First-principles data

r2SCAN run on ordered Ta0.25Nb0.75Ru (space group No. 123) finished: average volume per atom = 15.8 Å3/atom
HSE06 run on 4H-silicon carbide, complex formed by a Si vacancy defect and a Mg-on-Si substitution (remark: Mg_Si–v_Si can rearrange into a lower defect; v_Si can rearrange into a lower defect) finished: binding energy of the complex (energy released on pairing) for Mg_Si^{+} + Vac_Si^{0} → (Mg_Si–Vac_Si)^{+} = 1.21 eV
r2SCAN run on Y4Si3 (space group No. 220), (100) facet, outermost layer Si, subsurface 2 Y finished: work function Φ = 4.15 eV
r²SCAN with HSE06 band edges run on CuAuSe4 (space group No. 11), I-on-Se substitution, atomic position 2e: 0.65, 0.25, 0.07 (remark: further charges may be stable) finished: (+/0) thermodynamic transition level above the valence band edge = 0.47 eV, (+/0) thermodynamic transition level below the conduction band edge = 0.02 eV